Simulation summary

Cl6 La1 Y5 in Cm by r²SCAN+D3(BJ) (remark: doubtful: the reference from which the result counts may be unsound) => energy relative to the composition-weighted average of YCl and LaCl in their R-3m forms -4.203 meV per atom
La2YCl3 in C2/m by HSE12s (remark: doubtful: it includes the strain energy of another functional's geometry) => energy relative to the composition-weighted average of YCl and LaCl in their R-3m forms -28.47 meV per atom